Within r²SCAN+U, Mg14ZnMnO16 (magnesium zinc manganese oxide) (Pmmm) is found to have an rms vibrational amplitude of magnesium along a single axis at T = 0 K of 0.047 angstrom, an rms vibrational amplitude of zinc along a single axis at T = 0 K of 0.039 angstrom, an rms vibrational amplitude of manganese along a single axis at T = 0 K of 0.039 angstrom and an rms vibrational amplitude of oxygen along a single axis at T = 0 K of 0.051 angstrom.
Within r²SCAN, Sc2In intermetallic (P6_3/mmc) is found to have an rms vibrational amplitude of scandium along a single axis at T = 0 K of 0.051 angstrom and an rms vibrational amplitude of indium along a single axis at T = 0 K of 0.040 angstrom.